Calculated properties

Formula & Case & Functional & Remark & Result \\
\hline
one Si atom on free-standing graphene with a C6-ring vacancy & - & r2SCAN+rVV10 & r2SCAN+rVV10 missed the one such barrier measured; the top is no saddle, but the path's highest minimum; only between two bound sites, not for getting free; leaving the opening costs more & through-sheet diffusion barrier measured from the landing position 0.00 eV \\
lone niobium atom on a free-standing one-layer 1H-WSe$_{2}$ membrane with a top-side Se vacancy dimer & - & RPBE on r2SCAN+rVV10 geometries & not checked against measurements; the top is a crossing of two electronic states; from below, a trap on the path costs more to leave; leaving the opening costs more & through-layer migration barrier for an atom landing on the upper face, relative to its landing site 3.69 eV \\
Ta on free-standing pristine 1L 1H-WSe$_{2}$ under +4% biaxial strain (tensile) & - & rev-vdW-DF2 on r2SCAN+rVV10 geometries & not checked against measurements; may not be converged; a trap on the path costs more to leave & through-plane migration barrier across the sheet from the landing site 0.83 eV \\
Sr/1H-MoSe$_{2}$ free-standing monolayer with one Se2 double vacancy, both Se atoms of a column removed (one Sr atom) & - & HSE06+rVV10 on r2SCAN+rVV10 geometries & not checked against measurements; assumes that the spin changes freely & through-plane migration barrier across the sheet from the landing site 2.87 eV \\
single Nb atom on suspended single-layer 1H-MoSe$_{2}$ with one V_Se in the top face & - & r2SCAN+rVV10 & not checked against measurements; from below, a trap on the path costs more to leave; the highest hop lies on one face, not in the crossing; assumes that the spin changes freely & through-layer migration barrier for an atom landing on the upper face, relative to its landing site 3.68 eV; bottom-to-top penetration barrier (E$_{b}$) from the as-landed adsorbed state 0.56 eV \\
single C atom on free-standing 1H-WS$_{2}$ (monolayer), two S vacancies, one per face, at the shortest possible distance & - & RPBE-D3(0) on r2SCAN+rVV10 geometries & r2SCAN+rVV10 missed the one such barrier measured; bonds of the sheet break open; only between two bound sites, not for getting free; leaving the opening costs more; partly strain, at r2SCAN+rVV10's lattice constant & through-sheet diffusion barrier measured from the landing position 0.58 eV \\
single Cd atom on suspended single-layer 1H-MoTe$_{2}$ with one V_Te in the top face & - & RPBE on r2SCAN+rVV10 geometries & not checked against measurements; assumes that the spin changes freely & through-layer migration barrier for an atom landing on the upper face, relative to its landing site 3.16 eV; bottom-to-top penetration barrier (E$_{b}$) from the as-landed adsorbed state 2.79 eV \\
one Sc atom on free-standing graphene with a six-atom hole (one ring) whose 6 rim atoms each carry one F & - & r2SCAN+rVV10 & not checked against measurements; a trap on the path costs more to leave; leaving the opening costs more & through-plane migration barrier across the sheet from the landing site 0.27 eV \\
one Re atom on free-standing monolayer 1T-HfSe2 with one Se vacancy in the upper face & - & rev-vdW-DF2 on r2SCAN+rVV10 geometries & not checked against measurements & through-layer migration barrier for an atom landing on the upper face, relative to its landing site 0.98 eV; bottom-to-top penetration barrier (E$_{b}$) from the as-landed adsorbed state 1.23 eV \\
single Mo atom on suspended single-layer 1H-MoTe$_{2}$ with one V_Te in the top face & - & HSE06+rVV10 on r2SCAN+rVV10 geometries & not checked against measurements; assumes that the spin changes freely; leaving the opening costs more & through-layer migration barrier for an atom landing on the upper face, relative to its landing site 2.17 eV; bottom-to-top penetration barrier (E$_{b}$) from the as-landed adsorbed state 2.17 eV \\
Zn adatom on a free-standing 1T-PtS$_{2}$ monolayer containing a single top-layer S vacancy & - & rev-vdW-DF2 on r2SCAN+rVV10 geometries & not checked against measurements; assumes that the spin changes freely & through-layer migration barrier for an atom landing on the upper face, relative to its landing site 1.77 eV; bottom-to-top penetration barrier (E$_{b}$) from the as-landed adsorbed state 1.52 eV \\
single S atom on free-standing 1L h-BN with a 5-7-7-5 Stone–Wales defect & the two faces of the relaxed defect are inequivalent, one labelled upper & RPBE-D3(0) on r2SCAN+rVV10 geometries & r2SCAN+rVV10 missed the one such barrier measured; bonds of the sheet break open; new bonds form within the sheet; leaves out a step that changes one of the sheet's bonds; the atom heals the defect; only between two bound sites, not for getting free; partly strain, at r2SCAN+rVV10's lattice constant & translocation barrier from the upper-side landing site 2.30 eV; activation energy for crossing the sheet upward from its landing site 2.30 eV \\